adsorbed Cl atom on the bare (111) surface of copper, coverage of 1.14 × 10¹⁴ cm⁻² by vdW-DF2 → shortest Cl-Cu bond length between adsorbate and surface 2.48 Å